Simulation summary

cubic RhPdAs (F-43m) was studied in r²SCAN, where its electrons per atom (filled shells, As 4p) equals 3.4 and its band centre from the Fermi level (filled shells, As 4p) equals -5.61 eV.

Within r2SCAN+U, MgCrF5 (P212121) is found to have an electrons per atom (filled shells, Cr 3d) of 3.8, a band centre from the valence band top (filled shells, Cr 3d) of -2.09 eV, an electrons per atom (filled shells, F 2p) of 5.7 and a band centre from the valence band top (filled shells, F 2p) of -3.71 eV.

monoclinic RaMnOsO<sub>6</sub> (C2) was studied in r2SCAN+U, where its electrons per atom (filled shells, Mn 3d) equals 4.8, its band centre from the valence band top (filled shells, Mn 3d) equals -4.77 eV, its electrons per atom (filled shells, Os 5d) equals 5.0, its band centre from the valence band top (filled shells, Os 5d) equals -5.31 eV, its electrons per atom (filled shells, O 2p) equals 4.9 and its band centre from the valence band top (filled shells, O 2p) equals -3.98 eV.

tetragonal Y<sub>2</sub>CuAu<sub>4</sub>Al<sub>3</sub> (P-4m2) was studied in r²SCAN, where its electrons per atom (filled shells, Y 4d) equals 2.0, its band centre from the Fermi level (filled shells, Y 4d) equals -2.32 eV, its electrons per atom (filled shells, Cu 3d) equals 9.7, its band centre from the Fermi level (filled shells, Cu 3d) equals -2.56 eV, its electrons per atom (filled shells, Au 5d) equals 9.6 and its band centre from the Fermi level (filled shells, Au 5d) equals -5.49 eV.

Within r2SCAN+rVV10, tetragonal InGa<sub>2</sub>Bi<sub>2</sub> (P4/mbm) is found to have an electrons per atom (filled shells, In 5s) of 1.6, a band centre from the Fermi level (filled shells, In 5s) of -4.15 eV, an electrons per atom (filled shells, In 5p) of 1.4, an electrons per atom (filled shells, Ga 4s) of 1.4, a band centre from the Fermi level (filled shells, Ga 4s) of -5.36 eV and an electrons per atom (filled shells, Ga 4p) of 1.9.

LaPd3Au9 (C2/m) was studied in r²SCAN, where its electrons per atom (filled shells, Au 5d) equals 9.7 and its band centre from the Fermi level (filled shells, Au 5d) equals -4.19 eV.

tetragonal Ca<sub>2</sub>Cu<sub>7</sub>Zn (P-4m2) was studied in r²SCAN, where its electrons per atom (filled shells, Cu 3d) equals 9.8, its band centre from the Fermi level (filled shells, Cu 3d) equals -3.07 eV, its electrons per atom (filled shells, Zn 3d) equals 10 and its band centre from the Fermi level (filled shells, Zn 3d) equals -7.53 eV.

monoclinic Cs<sub>2</sub>TeF<sub>7</sub> (C2/c) was studied in r²SCAN, where its electrons per atom (filled shells, Cs 5p) equals 6.0, its band centre from the valence band top (filled shells, Cs 5p) equals -6.86 eV, its electrons per atom (filled shells, Te 5s) equals 1.3, its band centre from the valence band top (filled shells, Te 5s) equals -9.36 eV, its electrons per atom (filled shells, Te 5p) equals 1.2 and its band centre from the valence band top (filled shells, Te 5p) equals -6.77 eV.

Within r²SCAN, orthorhombic Mn<sub>2</sub>GaV<sub>2</sub>Se<sub>8</sub> (Imm2) is found to have an electrons per atom (filled shells, Mn 3d) of 5.3, a band centre from the Fermi level (filled shells, Mn 3d) of -3.53 eV, an electrons per atom (filled shells, Ga 4s) of 1.1, a band centre from the Fermi level (filled shells, Ga 4s) of -7.89 eV, an electrons per atom (filled shells, Ga 4p) of 1.7 and an electrons per atom (filled shells, V 3d) of 3.7.

Within r²SCAN, Sc8CuIn3 (P63mc) is found to have an electrons per atom (filled shells, Sc 3d) of 1.8, a band centre from the Fermi level (filled shells, Sc 3d) of -1.39 eV, an electrons per atom (filled shells, Cu 3d) of 9.6, a band centre from the Fermi level (filled shells, Cu 3d) of -3.49 eV, an electrons per atom (filled shells, In 5s) of 1.3 and a band centre from the Fermi level (filled shells, In 5s) of -6.01 eV.

tetragonal ThSiO<sub>4</sub> (I4<sub>1</sub>/amd) was studied in r²SCAN, where its electrons per atom (filled shells, Th 6d) equals 1.3, its band centre from the valence band top (filled shells, Th 6d) equals -2.97 eV, its electrons per atom (filled shells, Th 5f) equals 0.6, its band centre from the valence band top (filled shells, Th 5f) equals -1.91 eV, its electrons per atom (filled shells, Si 3p) equals 0.8 and its band centre from the valence band top (filled shells, Si 3p) equals -3.75 eV.

tetragonal CeZrGe<sub>2</sub>O<sub>8</sub> (I-4m2) was studied in r²SCAN, where its electrons per atom (filled shells, Ce 5d) equals 1.4, its band centre from the valence band top (filled shells, Ce 5d) equals -2.84 eV, its electrons per atom (filled shells, Ce 4f) equals 0.8, its band centre from the valence band top (filled shells, Ce 4f) equals -1.36 eV, its electrons per atom (filled shells, Zr 4d) equals 1.7 and its band centre from the valence band top (filled shells, Zr 4d) equals -2.98 eV.

rocksalt PbTe was studied in r2SCAN+rVV10, where its electrons per atom (filled shells, Pb 6s) equals 1.9, its band centre from the valence band top (filled shells, Pb 6s) equals -7.61 eV, its electrons per atom (filled shells, Pb 6p) equals 1.8, its electrons per atom (filled shells, Te 5s) equals 1.8, its band centre from the valence band top (filled shells, Te 5s) equals -10.68 eV and its electrons per atom (filled shells, Te 5p) equals 4.4.

TaMn3 (R-3m) was studied in r²SCAN, where its electrons per atom (filled shells, Ta 5d) equals 4.1, its band centre from the Fermi level (filled shells, Ta 5d) equals -2.26 eV, its electrons per atom (filled shells, Mn 3d) equals 5.7 and its band centre from the Fermi level (filled shells, Mn 3d) equals -2.82 eV.

La8Cu3O16 (P1) was studied in r²SCAN, where its electrons per atom (filled shells, La 5d) equals 1.1, its band centre from the valence band top (filled shells, La 5d) equals -3.02 eV, its electrons per atom (filled shells, La 4f) equals 0.2, its band centre from the valence band top (filled shells, La 4f) equals -2.16 eV, its electrons per atom (filled shells, Cu 3d) equals 9.1 and its band centre from the valence band top (filled shells, Cu 3d) equals -3.16 eV.

Within r²SCAN, ZrTiIr2 (P4/mmm) is found to have an electrons per atom (filled shells, Zr 4d) of 3.1, a band centre from the Fermi level (filled shells, Zr 4d) of -2.52 eV, an electrons per atom (filled shells, Ti 3d) of 2.8, a band centre from the Fermi level (filled shells, Ti 3d) of -3.16 eV, an electrons per atom (filled shells, Ir 5d) of 7.9 and a band centre from the Fermi level (filled shells, Ir 5d) of -3.38 eV.

rhombohedral Pu(SO<sub>4</sub>)<sub>2</sub> (R3) was studied in r2SCAN+U, where its electrons per atom (filled shells, O 2p) equals 4.8 and its band centre from the valence band top (filled shells, O 2p) equals -2.77 eV.

Within r²SCAN, trigonal GdGeSbO<sub>6</sub> (P312) is found to have an electrons per atom (filled shells, O 2p) of 5.0 and a band centre from the valence band top (filled shells, O 2p) of -2.00 eV.

Within r²SCAN, Ca3CePu2N6 (C2/m) is found to have an electrons per atom (filled shells, Ce 5d) of 1.7, a band centre from the valence band top (filled shells, Ce 5d) of -2.74 eV, an electrons per atom (filled shells, Ce 4f) of 0.9, a band centre from the valence band top (filled shells, Ce 4f) of -1.63 eV, an electrons per atom (filled shells, Pu 6d) of 1.7 and a band centre from the valence band top (filled shells, Pu 6d) of -2.92 eV.

orthorhombic Mg<sub>2</sub>ZnAl (Amm2) was studied in r²SCAN, where its electrons per atom (filled shells, Zn 3d) equals 10, its band centre from the Fermi level (filled shells, Zn 3d) equals -7.75 eV, its electrons per atom (filled shells, Al 3p) equals 3.4 and its band centre from the Fermi level (filled shells, Al 3p) equals -3.06 eV.

Within r2SCAN+rVV10, triclinic C<sub>15</sub>H<sub>12</sub>O<sub>5</sub> (P-1) is found to have an electrons per atom (filled shells, C 2p) of 2.6, a band centre from the valence band top (filled shells, C 2p) of -5.24 eV, an electrons per atom (filled shells, H 1s) of 0.7, a band centre from the valence band top (filled shells, H 1s) of -5.64 eV, an electrons per atom (filled shells, O 2p) of 4.4 and a band centre from the valence band top (filled shells, O 2p) of -4.37 eV.

Within r²SCAN, monoclinic Pr<sub>3</sub>Si<sub>2</sub>O<sub>7</sub>Cl<sub>3</sub> (P2<sub>1</sub>) is found to have an electrons per atom (filled shells, Cl 3p) of 5.4 and a band centre from the valence band top (filled shells, Cl 3p) of -1.41 eV.

CaRhIrAs2 (I-4m2) was studied in r²SCAN, where its electrons per atom (filled shells, As 4p) equals 3.7 and its band centre from the Fermi level (filled shells, As 4p) equals -4.88 eV.

monoclinic Tl<sub>2</sub>PmTbSe<sub>4</sub> (P2/m) was studied in r2SCAN+rVV10, where its electrons per atom (filled shells, Tl 6s) equals 1.9, its band centre from the valence band top (filled shells, Tl 6s) equals -4.92 eV, its electrons per atom (filled shells, Tl 6p) equals 0.9, its electrons per atom (filled shells, Pm 5d) equals 1.8, its electrons per atom (filled shells, Tb 5d) equals 1.8 and its electrons per atom (filled shells, Se 4p) equals 4.6.

Within r2SCAN+rVV10, Na2BiInTe4 (P2/m) is found to have an electrons per atom (filled shells, Bi 6s) of 2.0, a band centre from the valence band top (filled shells, Bi 6s) of -10.28 eV, an electrons per atom (filled shells, Bi 6p) of 2.5, an electrons per atom (filled shells, In 5s) of 1.1, a band centre from the valence band top (filled shells, In 5s) of -5.45 eV and an electrons per atom (filled shells, In 5p) of 1.7.

Within r²SCAN, orthorhombic YCuGa (Pnma) is found to have an electrons per atom (filled shells, Ga 4p) of 2.7 and a band centre from the Fermi level (filled shells, Ga 4p) of -2.08 eV.

Within r²SCAN, monoclinic La<sub>3</sub>MgIn<sub>3</sub> (C2/m) is found to have an electrons per atom (filled shells, La 5d) of 2.0, a band centre from the Fermi level (filled shells, La 5d) of -1.30 eV, an electrons per atom (filled shells, La 4f) of 0.1, a band centre from the Fermi level (filled shells, La 4f) of -0.79 eV, an electrons per atom (filled shells, In 5s) of 1.2 and a band centre from the Fermi level (filled shells, In 5s) of -5.31 eV.

CaC12 (P6/mmm) was studied in r2SCAN+rVV10, where its electrons per atom (filled shells, C 2p) equals 2.9 and its band centre from the Fermi level (filled shells, C 2p) equals -7.82 eV.

orthorhombic C<sub>4</sub>H<sub>10</sub>ClN (Pnma) was studied in r2SCAN+rVV10, where its electrons per atom (filled shells, C 2p) equals 3.0, its band centre from the valence band top (filled shells, C 2p) equals -4.06 eV, its electrons per atom (filled shells, H 1s) equals 0.7, its band centre from the valence band top (filled shells, H 1s) equals -4.78 eV, its electrons per atom (filled shells, N 2p) equals 3.6 and its band centre from the valence band top (filled shells, N 2p) equals -6.45 eV.

Within r2SCAN+rVV10, triclinic CH<sub>2</sub>N<sub>6</sub>O<sub>2</sub> (P-1) is found to have an electrons per atom (filled shells, C 2p) of 1.9, a band centre from the valence band top (filled shells, C 2p) of -6.77 eV, an electrons per atom (filled shells, H 1s) of 0.5, a band centre from the valence band top (filled shells, H 1s) of -7.34 eV, an electrons per atom (filled shells, O 2p) of 4.4 and a band centre from the valence band top (filled shells, O 2p) of -2.64 eV.

Within r2SCAN+rVV10, C16H18Cl2N4 (P-1) is found to have an electrons per atom (filled shells, Cl 3p) of 5.1 and a band centre from the valence band top (filled shells, Cl 3p) of -3.33 eV.

Y2FeNi (Amm2) was studied in r²SCAN, where its electrons per atom (filled shells, Y 4d) equals 2.1, its band centre from the Fermi level (filled shells, Y 4d) equals -1.75 eV, its electrons per atom (filled shells, Fe 3d) equals 6.7, its band centre from the Fermi level (filled shells, Fe 3d) equals -2.71 eV, its electrons per atom (filled shells, Ni 3d) equals 8.8 and its band centre from the Fermi level (filled shells, Ni 3d) equals -2.14 eV.